compound & symmetry & case & theory & result \\
\hline
Ba$_{2}$CuWO$_{6}$ & I4/mmm & at 300 kelvin & r²SCAN & median phonon mean free path for heat conduction 17 nm; v$_{median}$ of heat-carrying phonons 2.6 km s⁻¹; median lifetime of heat-carrying phonons 6.6 ps \\
Bi$_{2}$Si$_{2}$O$_{7}$ & C2/m & - & r²SCAN & ω$_{LO}$,max 1107 cm^-1 \\
La$_{3}$AlO$_{6}$ & Cmc2$_{1}$ & at 300 kelvin & r²SCAN & frequency ω at which the normalized cumulative κ$_{L}$ of 100 nm grains reaches 50% 61 cm^-1; frequency ω at which the normalized cumulative κ$_{L}$ of 100 nm grains reaches 90% 321 cm^-1 \\
O3-NaScO$_{2}$ & - & at 300 kelvin & r²SCAN & lattice contribution to the thermal conductivity 13 W m-1 K-1; phonon thermal conductivity of the isotopically pure crystal 13 W m-1 K-1; lattice thermal conductivity at a grain size of 100 nm 9.5 W m-1 K-1; phonon thermal diffusivity 4.4 mm²/s; volumetric heat capacity at constant volume 2.85 MJ/(m³ K); heat-capacity-weighted anharmonic phonon linewidth as a percentage of frequency 1.7 \\